O vacancy with added N near the Al2O3/Al0.25Ga0.75N(0001) interface, N-face (000-1) Al0.25Ga0.75N/a-Al2O3 interface 2, 1.1 Å into the Al2O3 by hybrid DFT (HSE06) (remark: one site in one model; the defect moves or rebonds away from this site; not checked against measurements) -> E_b(N) at constant q = +1 (vs. free N atom, E_b > 0 means bound) 5.42 eV, E_b(N) at constant q = 0 (vs. free N atom, E_b > 0 means bound) 5.99 eV, E_b(N) at constant q = -1 (vs. free N atom, E_b > 0 means bound) 7.83 eV, nitrogen binding energy referenced to the isolated atom (Fermi energy at the center of the Al0.25Ga0.75N bandgap, positive if favorable) 5.99 eV, N binding energy relative to the gas-phase atom (positive when bound, electron chemical potential at the Al0.25Ga0.75N CBM) 7.56 eV
OH on Se's site in free-standing monolayer SnSe (puckered) by hybrid DFT (HSE06) (remark: a lower bound, as the guest's own compounds aren't counted; not checked against measurements) -> formation energy of the defect in its neutral state, Sn-rich, with O from O2 gas and H from H2 gas -1.33 eV, formation energy of the defect in its neutral state, Se-rich, with O from O2 gas and H from H2 gas -0.55 eV
monoclinic zirconium oxide (space group P21/c), H_i-Ca_Zr complex, charge -1, atom: O with 1 H at 0.99 Å, 2 Zr at 2.11 to 2.25 Å and 1 Ca at 2.31 Å, 1.0 Å from the defect by HSE06 ΔSCF on r²SCAN geometries (remark: such values missed their lab check) -> O 1s BE shift referenced to the same crystallographic site in the pristine host 1.41 eV, O 1s XPS chemical shift vs. the mean of all oxygen sites in the defect-free crystal 1.16 eV
adsorbate-free monoclinic HfO2(-111), one impact of a neutral 50 eV Ar atom, at 30° polar incidence onto a 0 K slab, trajectory passing 0.55 Å from Hf 1.2 Å below the top and 1.68 Å from O 0.6 Å below the top, depths measured from the host's highest atom, positive downward, negative above by r²SCAN molecular dynamics (remark: one trajectory, not a mean) -> potential energy change ΔV at 0.8 fs along the trajectory -0.03 eV, potential energy change ΔV at 5 fs along the trajectory -0.04 eV, potential energy change ΔV at 9.2 fs along the trajectory 0.07 eV, potential energy change ΔV at 13.4 fs along the trajectory 0.94 eV, potential energy change ΔV at 17.7 fs along the trajectory 8.30 eV, potential energy change ΔV at 22.9 fs along the trajectory 37.02 eV
the gas-phase protolysis Si(CH3)3(N(CH3)2) + CH3C(O)OH → Si(CH3)2(N(CH3)2)(OC(CH3)(O)) + CH4 by ωB97M-V//ωB97X-D3(BJ) -> Eckart transmission coefficient for the highest-energy transition state at 100 °C 2.7, Eckart transmission coefficient for the highest-energy transition state at 200 °C 1.8, Eckart transmission coefficient for the highest-energy transition state at 300 °C 1.5, Eckart transmission coefficient for the highest-energy transition state at 400 °C 1.3
SiHCl3 adsorbed on Si-terminated tetragonal WSi2(112) precovered with 8.0 Cl per nm², 1.24 nm² cell by optB88-vdW//rev-vdW-DF2 (remark: the same calculation in rev-vdW-DF2 missed its lab check on clean surfaces; the surface itself rearranges; the layer rearranges into a lower form than its reference; may include a further rebuilding of the surface) -> adsorption energy, with more negative values meaning stronger binding -0.54 eV, adsorption energy penalty vs. the clean surface (positive = weaker binding) -0.04 eV
adsorbate-free Al (111) facet, C atom (bonded to 2 H, N and C; one of 4 alike) of intact adsorbed Hf(NEtMe)4, coverage 0.69 × 10¹⁴ cm⁻² by r²SCAN ΔSCF on r²SCAN+rVV10 geometries (remark: not checked against measurements) -> core-level C 1s binding-energy shift (relative to C bonded to 2 H, N and C in gaseous Hf(NEtMe)4, after adding the adsorbate-free surface's work function) -0.69 eV, initial-state part of the C 1s shift (relative to C bonded to 2 H, N and C in gaseous Hf(NEtMe)4, after adding the adsorbate-free surface's work function) 1.18 eV, final-state (screening) part of the C 1s shift (relative to C bonded to 2 H, N and C in gaseous Hf(NEtMe)4, after adding the adsorbate-free surface's work function) -1.87 eV
bare (111)-oriented Ag, band of the antisymmetric N-C stretch of CH3 bonded to N (mixed with the rock of CH3 bonded to N; one mode per cell) at the reacting site after the step SiMe3(NMe2) → SiMe3* + NMe2*, in-plane cell area of 1.2 nm² by DFT (PBEsol) (remark: such values missed their lab check in r2SCAN+rVV10; the product may have lower forms) -> vibrational frequency in the harmonic approximation 1142 1/cm
O-site N with added H close to the a-Al2O3/a-InGa3Zn2O8 interface, at a depth of 2.5 Å in amorphous InGa3Zn2O8 from interface 1 by DFT (r2SCAN) (remark: one site in one model; includes a wider rearrangement of the stack; not checked against measurements) -> E_b(H) at constant q = 0 (vs. free H atom, E_b > 0 means bound) 4.62 eV, dissociation energy for release of a free H atom, E_F = E_CBM of a-InGa3Zn2O8 3.69 eV
gas-phase reaction MoO2(acac)2 + cyclo[NHSiH2NHSiH2] → MoO2(cyclo[NSiH2NHSiH2])(acac) + Hacac, second reactant: a molecular model of a silazane ring of two Si; surface modeled: silicon nitride; Hacac: acetylacetone (enol), acac: acetylacetonate by transition-state theory with Eckart tunneling on PW6B95-D3(BJ)//ωB97X-D3(BJ) (ωB97X-V for some structures) (remark: not checked against measurements; a structure keeps a stray imaginary mode) -> log₁₀ of the rate coefficient in cm³ molecule⁻¹ s⁻¹ at 100 °C in the high-pressure limit -17.8, log₁₀ of the rate coefficient in cm³ molecule⁻¹ s⁻¹ at 200 °C in the high-pressure limit -17.3, log₁₀ of the rate coefficient in cm³ molecule⁻¹ s⁻¹ at 300 °C in the high-pressure limit -17.0, log₁₀ of the rate coefficient in cm³ molecule⁻¹ s⁻¹ at 400 °C in the high-pressure limit -16.8
ZrSi2 (zirconium disilicide) (space group Cmcm), K diffusing by the vacancy mechanism, Si-site substitution with a V_Si partner, c < a < b setting by DFT (r2SCAN) (remark: this method missed its lab check) -> diffusion activation energy at constant vacancy concentration 0.87 eV
aqueous Si–H hydrolysis on silicon with NH3 as promoter (cluster model: Si(SiH3)2(OH)-H), 3 additional explicit H₂O, etchant at 1 mol L⁻¹, associative reaction path by ωB97M-V/C-PCM//B3LYP-D4 (remark: this method missed its lab check; rough, as its top isn't a saddle) -> ΔG‡ at 25 °C (maximum rise in G from the reactants or any prior minimum) 79.4 kJ mol⁻¹, lg(k/s⁻¹) per bond from Eyring theory at 25 °C and c(etchant) = 1 mol/L -1.1
adsorbate-free Ta (110) facet, Cl atom (bonded to Mo) of intact adsorbed MoCl5, coverage 0.81 × 10¹⁴ cm⁻² by PBEsol ΔSCF on r²SCAN+rVV10 geometries (remark: not checked against measurements; at best metastable, as a reacted form is lower; a charge-transfer final state, so the main line may lie higher) -> ΔBE(Cl 2p3/2) vs. Cl bonded to H in HCl(g) (adsorbate-free surface work function Φ added) -5.02 eV
wurtzite GaN (space group P63mc), As on N's site next to B on Ga's site, charge +2, atom: N with 1 B at 1.55 Å, 1 As at 2.10 Å and 2 Ga at 2.11 to 2.12 Å, 1.6 Å from the defect by DFT (r2SCAN) -> QTAIM atomic charge of N in the ground state -1.67 e, change in N Bader charge relative to the perfect crystal -0.06 e
amorphous In-Ga-Zn oxide (In:Ga:Zn = 1:3:6), O atom (neighbours Ga at 1.91 Å (which has 3 O), Zn at 1.93 Å (4 O), Zn at 2.00 Å (4 O), Zn at 2.00 Å (4 O); 3.81 Å from the defect) at an O vacancy holding one H (charge 0; as H on metal; the missing O was bonded to 1 In, 1 Ga and 1 Zn; nearest metals Ga at 2.1 Å, Zn at 2.2 Å, In at 2.2 Å, Zn at 3.3 Å and Zn at 3.5 Å) by DFT (r2SCAN) (remark: not checked against measurements; a learned potential made the glass; it may ionize in a larger cell; this form is never the stable one in HSE06) -> ¹⁷O isotropic hfcc -77.4 MHz, principal ¹⁷O HFCC (smallest in magnitude) -68.2 MHz, intermediate-magnitude principal value of the ¹⁷O hyperfine tensor -68.4 MHz, largest-magnitude principal value of the ¹⁷O hyperfine tensor -95.7 MHz
polar orthorhombic Pca21 phase of HfO2 with selenium on 1.56% of the anion sites, zero stress, Hf32O63Se supercell, single domain, axis 1 ∥ long axis, axis 3 ∥ P (fluorite reference) by DFT-LDA (remark: not checked against measurements) -> d33 -2.7 pm/V, d31 -1.4 pm/V, d32 -1.9 pm/V, d15 -1.7 pm/V, d24 8.1 pm/V, film piezoelectric modulus d33,f under substrate clamping, along c -3.89 pm/V
GaP(001) 2×2 surface under H coverage, neutral S atom on P's site, dimers with one H each, 1.18 nm² simulation cell by RPBE//r²SCAN+rVV10 (remark: r2SCAN+rVV10 missed its lab check; includes a rearrangement of the surface) -> segregation energy from the ninth atomic layer to the top atomic layer (a covered site) (negative if favourable) -0.58 eV, segregation energy from the ninth atomic layer to the top atomic layer (a threefold site next to one anion) (negative if favourable) -0.88 eV, segregation energy from the ninth to the third atomic layer (negative if favourable) -0.36 eV, segregation energy from the ninth to the fifth atomic layer (negative if favorable) -0.18 eV
CH3CCHC(CH2)O adsorbate on Al/Cu-terminated η2-CuAl(001) slab (axes b < c < a) by optB88-vdW//rev-vdW-DF2 (remark: the same calculation in rev-vdW-DF2 missed its lab check) -> formation energy relative to CH4(g), H2O(g) and H2(g) 3.59 eV
cubic aluminum arsenide, Vac_Al-O_As complex, most stable geometry for each charge state by DD-r²SCAN (remark: not checked against measurements) -> algebraically smallest eigenvalue of P_ij, the elastic dipole tensor, in the -2 charge state with E_F at the valence-band edge (positive if the crystal expands) -19.0 eV, intermediate principal component of the defect elastic dipole in charge state -2, Fermi energy at the valence-band maximum, positive for a defect that expands the host -19.0 eV, largest principal elastic dipole component, q = -2, Fermi level referenced to and set at the VBM (positive sign for lattice dilation) -10.0 eV
wurtzite AlN (space group P63mc), Hf on Al's site next to interstitial H, in its lowest form at each charge by DFT (r2SCAN) (remark: the pair may not be bound; not checked against measurements) -> algebraically smallest eigenvalue of P_ij, the elastic dipole tensor, in the +2 charge state with E_F at the valence-band edge (positive if the crystal expands) 8.4 eV, intermediate principal component of the defect elastic dipole in charge state +2, Fermi energy at the valence-band maximum, positive for a defect that expands the host 9.2 eV, largest principal elastic dipole component, q = +2, Fermi level referenced to and set at the VBM (positive sign for lattice dilation) 21.7 eV
pristine CuO(111) surface, reaction Cu* + 2 HCl(g) + PMe3(g) → Cu vacancy holding 2 H + CuCl2(PMe3)(g) at a top Cu atom (originally bonded to 3 O), surface area of 1.39 nm² per cell by rev-vdW-DF2//r²SCAN+rVV10 (remark: not checked against measurements; another spin state is close in energy; its electronic state is in doubt; r2SCAN+rVV10 distorts this crystal's cell) -> net reaction energy per atom removed -1.94 eV
GaSb (gallium antimonide) (space group F-43m), C_Sb at the Ga core of the 90° Shockley partial dislocation, Burgers vector 1/6⟨112⟩, line along ⟨110⟩, glide plane (111), core structure: glide set, with the double-period reconstruction, one defect per 17.3 Å of line by DFT (r2SCAN) (remark: not checked against measurements; includes the potential of a charged line, which depends on the cell) -> ε(+1/-1) − E_VBM,bulk at the core 0.13 eV
theta-Al2O3 (space group C2/m), N on O's site, on the O site with 4 Al neighbours at a mean 1.93 Å, net spin 1 μB at charge 0 and 0 μB at charge -1, in a metastable form at charge 0 by DFT (r2SCAN) (remark: such values missed their lab check) -> effective phonon energy at charge 0, 0/-1 configuration coordinate 52 meV, ΔE_rel at q = -1, initial geometry q = 0 1.60 eV, S_HR in charge state -1, from the geometry of charge state 0 22, effective phonon energy at charge -1, 0/-1 configuration coordinate 65 meV, full width at half maximum of the emission band at 0 K for electron capture at charge 0 0.78 eV
third intermediate in the aqueous cleavage of the Si-N bond of SiF3-N(CH3)2 (a cluster model of SiCN) by water (helped by H3PO4), 3 further explicit waters, etchant at 1 mol/L, associative path; at this point: adduct by ωB97M-V/SMD//B3LYP-D4 -> WBI of the Si–N bond to the leaving group 0.46, q_IAO(central Si) 2.00 e, IAO atomic charge on the departing N atom -0.49 e, WBI(Si–O, new bond) 0.70
six-coordinated surface site of ScF3(100), reaction Sc* + 3 F* + TMEDA(g) → Sc vacancy + ScF3(TMEDA)(g) (TMEDA = tetramethylethylenediamine) at a top Sc atom (originally bonded to 6 F), surface area of 1.62 nm² per cell by rev-vdW-DF2//r²SCAN+rVV10 (remark: not checked against measurements; includes a rearrangement of the surface; the vacancy's form may be peculiar to r2SCAN+rVV10) -> net reaction energy per atom removed 2.18 eV
amorphous gallium-zinc oxide (5:1 Ga:Zn), O atom (neighbours Ga at 1.80 Å (which has 4 O), Ga at 1.87 Å (5 O), Ga at 2.12 Å (6 O)), quenched sample no. 7, free of defects, convolved with a 1 eV broadening function, energies calibrated on the observed peak of ZnO by r²SCAN with a full core hole (remark: not checked against measurements; a learned potential made the glass) -> O K-edge absorption cross section at the 1st of 3 peaks 1.40 Mb, σ_peak (O K-edge, 2nd of 3 peaks) 0.74 Mb, O K-edge absorption cross section at the 3rd of 3 peaks 0.45 Mb
Al4Sb3As (space group P-43m), Si on Sb's site, an ordered alloy by r²SCAN+rVV10 with HSE06 band edges (remark: this method missed its lab check) -> upper limit of the stable charge-state range 0.00 e, lower limit of the stable charge states -1 e
lone Co atom adsorbed on Ti(0001) with both in-plane lattice constants expanded by 1.5% by RPBE (remark: not checked against measurements; the adatom is metastable, as it's lower once it enters or rearranges the surface; functionals disagree on its spin) -> lowest-barrier direction's hop activation energy 0.217 eV, activation energy for adatom exchange with a surface atom 1.170 eV
zincblende zinc(II) sulfide, Vac_Zn-Vac_S complex, charge -2, atom: S with 3 Zn at 2.26 Å, 2.2 Å from the defect by PBEsol ΔSCF on r²SCAN geometries (remark: such values missed their lab check, which had only other elements) -> E_B(S 2p) − E_B(S 2p, perfect crystal) -1.48 eV
Si0.5Ge0.5(100)-(2×1), with one H on each dimer atom, then modified (added HF: 3.3 per nm²), recoil ejection of F from the surface, kick along the outward normal to the F atom, which has 1 F-Si bond to the surface and is outermost, 1.22 nm² cell at 0 K by DFT (r2SCAN) -> bond length d_F–Si to the substrate before the impulse 1.59 Å, net Bader charge of the kicked fluorine atom prior to recoil -0.84 e
non-crystalline In–Ga–Zn oxide with [In]:[Ga]:[Zn] = 2:1:2, O atom (bonded to 1 In and 3 Zn at 1.89 to 2.18 Å), defect-free quenched configuration #7 by r²SCAN with semicore states (remark: such values missed their lab check; a learned potential made the glass; the sign means little, as η is near 1) -> oxygen-17 quadrupolar coupling C_Q -1.71 MHz
subsurface fluorine occupying an interstitial position in Rh(110), most stable subsurface site within 2.15 Å of the surface, 1.6 F per nm² by BEEF-vdW on rescaled rev-vdW-DF2 geometries (remark: the same calculation in rev-vdW-DF2 missed its lab check on pure metals; a host atom moved far off its site) -> absorption energy E_abs of F referenced to HF(g) − 1/2 H2(g) (negative when exothermic) 3.85 eV, energy relative to the F adatom 4.04 eV